First-principles data

[GGA-PBEsol] Dy5AuTl4 (105) (P4/mmm): work function φ = 3.77 eV
[r2SCAN meta-GGA] Zr4N (Cmce), (110) surface: work function φ = 3.37 eV
[r2SCAN meta-GGA] Sc6Ni2Pd (110) (Immm), spin-paired calculation: work function φ = 3.39 eV
[r²SCAN+rVV10] CaCuAl4 (041) (Cmcm): work function φ = 3.94 eV
[r2SCAN meta-GGA] Gd3Pd4 (10-10) (R-3): work function φ = 3.10 eV
[r2SCAN meta-GGA] B20 PtAl (110) (P213): work function φ = 4.65 eV
[r2SCAN meta-GGA] ScMo2O6 (10-1) (P21/c): work function φ = 5.25 eV
[r2SCAN meta-GGA] Y3SnN2 (10-12) (P63/mmc): work function φ = 3.07 eV
[r2SCAN meta-GGA] Au5Sn4Sb (10-14) (R-3m): work function φ = 4.44 eV
[r²SCAN+rVV10] Ag2CrCl6 (101) (P-1): work function φ = 6.87 eV
[r2SCAN meta-GGA] Sc2Ti2N3 (C2/m), (101) surface: work function φ = 2.76 eV
[r2SCAN meta-GGA] Mg3ZnGa3 (20-1) (C2/m): work function φ = 3.83 eV
[GGA-PBEsol] Mo5Ge3 (211) (I4/mcm): work function φ = 4.57 eV
[r2SCAN meta-GGA] CoAl6Ge2 (10-10) (P-62m), spin-paired calculation: work function φ = 4.02 eV
[r2SCAN meta-GGA] Sm3Ga2Sn3 (130) (Cmcm): work function φ = 3.68 eV
[r2SCAN meta-GGA] Heusler Co2FeGa (210): work function φ = 4.33 eV
[r²SCAN+rVV10] SnTe5 (001) (P2/m): work function φ = 4.73 eV
[r2SCAN meta-GGA] Mo3B (131) (Cmcm): work function φ = 4.24 eV
[r2SCAN meta-GGA] LaCu4Al (100) (Cmmm): work function φ = 3.71 eV
[r2SCAN meta-GGA] Ta4BeAl (P4/mcc), (102) surface: work function φ = 4.29 eV
[r2SCAN meta-GGA] V6Mo5Fe (100) (Immm): work function φ = 4.60 eV
[r2SCAN meta-GGA] RbAu3Cd5 (001) (Cmcm): work function φ = 3.01 eV
[r2SCAN meta-GGA] Pd4Cu3 (111) (C2/m): work function φ = 4.91 eV
[GGA-PBEsol] AlB2-type MgB2 (10-13): work function φ = 4.40 eV